First-principles data

formula  case  functional  remark  F-Hf ICOHP (avg.), added F attached to 1 Hf [eV]  mean BO(F–Hf) by ICOBI, added F bonded to 1 Hf
HfN (100) surface, bare before adsorption, with 7.4 × 10¹⁴ F atoms/cm² adsorbed  0.81 nm² surface cell  r2SCAN+rVV10  from a provisional projection; r2SCAN+rVV10's magnetism here may be an artefact  -7.71  0.92